NbRuCoAg [Pmmm], Au substituting for Co, 1 in 8 by GGA-PBEsol => electronic DOS in a window of about ±0.4 eV centered on the Fermi energy 0.674 states/eV per atom, spin polarisation in the vicinity of the Fermi level -36.89 %, total spin moment m$_s$ of the cell 4.221 μ_B, highest spin moment of any atom 0.895 μ_B
GeS [Amm2, orthorhombic], neutral Ge-on-S antisite defect (4-fold site), 24-atom cell by r²SCAN => electronic DOS in a window of about ±0.4 eV centered on the Fermi energy 0.196 states/eV per atom